First-principles data

crystal; case; theory; remark; smallest eigenvalue of the static dielectric tensor; second-largest principal static dielectric constant; highest principal value of the static permittivity tensor
(La, V) co-doped rutile TiO2 with 1 La and 1 V on Ti sites in 16 formula units; most stable of the configurations considered, sp. gr. P1, a ≤ b (ideal rutile axes), single domain at 0 K, cell fixed at its stress-free shape and volume; r²SCAN+rVV10 with PBEsol's Born charges and ε∞; "this method missed its lab check; the rutile cell is partly reconstructed; the rutile cell can't hold a distortion that may lower it; the cell is polar, so this may be a frozen ferroelectric's response; undoped rutile TiO2 comes out much too soft"; 67.4; 152; 194